Calculations on yttrium iron garnet (YIG) with r2SCAN+D4 yield a spin moment of iron of 3.83 μ_B. In the lab, it shows an ordered moment of 3.75 μB (garnet, for Fe, octahedral (a) site, polarized neutron diffraction).

Calculations on hexagonal Pr₃Ga₃Ge₂O₁₀S₃ in P6̄2c, No. 190 (on the r2SCAN structure) with DD-r2SCANH (remark: 4f levels left out) yield a calculated energy band gap of 5.54 eV.